Calculations on Nb3Se4 (No. 176) (300 K) with r2SCAN yield a wavenumber below which vibrational modes carry 50% of the heat current of 55 cm^-1 and a wavenumber below which vibrational modes carry 90% of the heat current of 131 cm^-1.
With r2SCAN, we obtain for LiTa3O8 (C2/c) (at 300 K) a wavenumber below which vibrational modes carry 50% of the heat current of 52 cm^-1 and a wavenumber below which vibrational modes carry 90% of the heat current of 167 cm^-1.
Calculations on Th2N2S (No. 164) (600 K) with r2SCAN yield a wavenumber below which vibrational modes carry 50% of the heat current of 64 cm^-1 and a wavenumber below which vibrational modes carry 90% of the heat current of 138 cm^-1.
Calculations on Cu2GeTe3 (Imm2) (at 300 K) with r²SCAN+rVV10 yield a wavenumber below which vibrational modes carry 50% of the heat current of 37 cm^-1 and a wavenumber below which vibrational modes carry 90% of the heat current of 77 cm^-1.
Calculations on Sr6UO8 (Fm-3m) (at 300 K) with r²SCAN+U yield a wavenumber below which vibrational modes carry 50% of the heat current of 46 cm^-1 and a wavenumber below which vibrational modes carry 90% of the heat current of 129 cm^-1.
With r2SCAN, we obtain for type-IV clathrate Si (300 K) a wavenumber below which vibrational modes carry 50% of the heat current of 68 cm^-1 and a wavenumber below which vibrational modes carry 90% of the heat current of 133 cm^-1.
Calculations on Cr3B7O13I (F-43c) (at 600 K) with r²SCAN+U yield a wavenumber below which vibrational modes carry 50% of the heat current of 75 cm^-1 and a wavenumber below which vibrational modes carry 90% of the heat current of 652 cm^-1.
Calculations on SrYAgTe2S (No. 63) (600 K) with r²SCAN+rVV10 yield a wavenumber below which vibrational modes carry 50% of the heat current of 35 cm^-1 and a wavenumber below which vibrational modes carry 90% of the heat current of 102 cm^-1.